* a-InGaZnO (In:Ga:Zn = 4:2:3), Ga atom (bonded to 5 O; to 4 O without the defect; 3.06 Å from the defect) at an O vacancy holding two H (charge +2; as one H on metal and a hydroxyl; the missing O was bonded to 3 In and 1 Zn; nearest metals In at 2.0 Å, Zn at 2.1 Å, In at 2.3 Å, In at 2.7 Å and Ga at 3.1 Å): DFT-r2SCAN (remark: such values missed their lab check; a learned potential made the glass) ⁷¹Ga C_Q 18.0 MHz, quadrupolar asymmetry 0.67
* hydroxylated (0001) surface of α-Al<sub>2</sub>O<sub>3</sub> with a bridging OH density of 15.3 nm⁻², F atom (bonded to Nb; accepting an H bond from O; one of 5 alike) of intact adsorbed NbF5, adsorbate coverage of 0.73 per nm²: r2SCAN on r2SCAN+rVV10 geometries (remark: a bond of the surface opens) net Bader charge of the fluorine atom in the ground state -0.66 e, peak-to-peak variation of the initial-state fluorine 1s shift among like atoms 0.08 eV